First-principles data

In3Se2S (Cm), sheet, 1 layer by r²SCAN+D3(BJ) => formation energy from the elements -0.63 eV per atom
TiNbC (P3m1) by PBE (remark: without LO-TO splitting) => highest-frequency Γ mode without LO–TO splitting 613 cm⁻¹
W3Ge2Si4 (Fmm2) by PBE (remark: doubtful: it includes the strain energy of another functional's geometry) => formation energy from the elements -0.16 eV per atom
(110)-oriented beta-HgS surface (F-43m), t_film = 8.3 Å by Stillinger-Weber (force field) => surface energy γ 0.66 J m-2
(11-20)-oriented Ga2AlP2As surface (P3m1), t_film = 7.8 Å by PBE0@PBE => calculated band gap E_g 2.49 eV
Zn3SeTe2 (Imm2) by MACE-MPA-0 (machine-learned potential) => lowest zone-center optical phonon frequency (negative if imaginary) 55.01 cm⁻¹
PbZnSeTe (R3m), sheet, 1 layer by PET-MAD-S 1.6+D3(BJ) (machine-learned potential) => cleavage energy E_cl 0.27 J m-2
(11-20)-oriented SnGeSSe surface (R3m), t_film = 4.0 Å by PET-OMAD-S (machine-learned potential) => surface energy γ 0.23 J m-2